Within LAK on r2SCAN geometries, F-43m GaP containing 3.9×10²⁰ cm⁻³ of Te_P defects (1.56% of P sites) (neutral dopants in a periodic supercell, undoped r2SCAN lattice parameters, without SOC) (remark: not checked against measurements) is found to have a free-electron density normalized to the dopant density (n/N_dop) of 1.
Vacancy-mediated migration of Li in C1 Zr1 (Fm-3m) (substitutional on the Zr site, paired with a Zr vacancy, chemical potentials limited by the elemental phases or spontaneous vacancy formation, competing compounds neglected) was studied in r²SCAN (remark: this method missed its lab check; diffusion in real samples may be far faster), where its Zr-rich activation energy for diffusion via equilibrium vacancies equals 9.17 eV and its C-rich activation energy for diffusion via equilibrium vacancies equals 8.02 eV.
A substitutional Mg dopant in Os (P63/mmc) was studied in PBEsol on r2SCAN geometries (remark: not checked against measurements), where its heat of solution of Mg from bulk magnesium equals 1.25 eV.
Os_1 on Ti(0001) was studied in transition-state theory on PBEsol (remark: the same calculation in r2SCAN+rVV10 missed its lab check on barriers; the program warned about an electronic state), where its adatom hop rate per path along the easy diffusion direction at 25 °C equals 5.8e+06 s⁻¹, its adatom hop rate per path along the easy diffusion direction at 100 °C equals 7.4e+07 s⁻¹, its adatom hop rate per path along the easy diffusion direction at 250 °C equals 1.3e+09 s⁻¹ and its adatom hop rate per path along the easy diffusion direction at 400 °C equals 6.7e+09 s⁻¹.